Simulation summary

| Compound | Symmetry | System | experiment | Theory | Remark | Result |
|---|---|---|---|---|---|---|
| RbKCaSnO4 | P2/m | - | - | optB88-vdW | doubtful | hole eff. mass (directional harmonic avg.) 1.346 m0 |
| ordered NaIn0.5Al0.5SeS | C2, No. 5 | - | - | DFT-PBEsol | - | atomic volume 25.8 Å3/atom |
| Ca2FeO3 | Immm, No. 71 | keeping the Sr2FeO3 lattice | - | DFT-HSE06 | - | highest spin magnetic moment among all atomic sites 3.551 μB |
| AlC2MgTi4 | P-6m2, No. 187 | keeping the MgV4AlC2 lattice | - | DFT-r2SCAN | - | DOS within ~0.2 eV of EF 0.547 states/eV per atom |
| CaMn2O5 | Pmmn, No. 59 | - | - | DFT-PBEsol | - | E_f -2.02 eV/atom |
| Ba2O6RhTa | Fm-3m, No. 225 | - | - | DFT-r2SCAN | doubtful | hole eff. mass (directional harmonic avg.) 2.106 m0 |
| Ge2Mn3Sn | P6/mmm, No. 191 | - | - | DFT-HSE06 | doubtful: it includes the strain energy of another functional's geometry | E_f 0.22 eV/atom |
| ordered Mg0.75Cd0.25Ge2 | R-3m, No. 166 | - | - | mBEEF | doubtful: it includes the strain energy of another functional's geometry | E_f 0.07 eV/atom |
| IrO2 | P4_2/mnm, No. 136 | applied [100]–[001] shear of +1.12% | - | DFT-r2SCAN | - | mean nearest-neighbour (NN) spacing 1.959 angstrom; shortest O–neighbor distance in the first coordination shell 1.959 angstrom; longest O bond length in the first coordination shell 1.996 angstrom |
| Sn6S3TeSe2 | Cm | - | - | DFT-r2SCAN | doubtful: the gap is so narrow that the bands may be inverted | hole eff. mass (directional harmonic avg.) 0.180 m0 |
| BiO2Rb | C2/c, No. 15 | - | - | DFT (LDA) | - | atomic volume 19.8 Å3/atom |
| rock-salt MgTe | - | +1% biaxial strain parallel to (001) | unstrained MgTe (wurtzite, P63mc): density 3.85 g/cm³ | DFT-r2SCAN | - | mass density 4.737 g cm⁻³; mean nearest-neighbour (NN) spacing 2.955 angstrom; shortest Mg–neighbor distance in the first coordination shell 2.955 angstrom; longest Mg bond length in the first coordination shell 3.002 angstrom; strain perpendicular to the (001) plane -0.576 % |
| InMgPt2 | I4/mmm, No. 139 | (001) biaxial strain, ε∥ = +3%, ε⊥ = 0 | - | SevenNet-l3i5 (machine-learned potential) | without LO-TO splitting | highest optical phonon frequency at Γ 230 cm^-1 |
| BaO9Sr2Tl4 | R32, No. 155 | - | - | DFT-HSE06 | - | calculated direct gap Eg,dir 1.139 eV |
| AuNiPb2 | P-3m1, No. 164 | -1.2% biaxial strain parallel to (10-10) | - | DFT-PBEsol | - | lowest optical phonon frequency at Γ (imaginary shown as negative) 80.31 cm^-1 |
| Se3Y2 | R-3c, No. 167 | - | - | DFT-HSE06 | - | electron effective mass 0.83 m0 |
| Fr2Na3Br4Cl | C2/m | - | - | DFT-r2SCAN | - | electron effective mass 0.35 m0 |
| Cd4SnTe5 | Immm, No. 71 | - | - | DFT (LDA) | without LO-TO splitting | highest optical phonon frequency at Γ 132 cm^-1 |
| HTaTe2 | R3m, No. 160 | - | - | MS-PBEl | - | electron effective mass 0.42 m0 |
| AgCdI3 | C2/m, No. 12 | - | - | vdW-DF2 | - | calculated direct gap Eg,dir 1.253 eV |
| AgH6Rb2Rh | P-3m1, No. 164 | -3% biaxial strain parallel to (0001) | - | DFT-PBEsol | - | ΔE vs. the undeformed cell 4.386 meV/atom; direction-averaged in-plane stress σip (positive for tension) -1.573 GPa |
| CGeSi10 | P3m1, No. 156 | - | - | GFN1-xTB (tight binding) | - | atomic volume 20.3 Å3/atom |
| AlCuPtRh | Pmmm, No. 47 | - | - | DFT-HSE06 | - | DOS within ~0.2 eV of EF 0.236 states/eV per atom; average Fermi velocity 5.997 10⁵ m/s; GH 83.01 GPa; E_VRH 219.8 GPa; ν_VRH 0.324; polycrystalline longitudinal sound velocity 5.131 km s⁻¹ |
| Nb2Zn | P4/nmm, No. 129 | - | - | DFT-HSE06 | - | K0 140 GPa |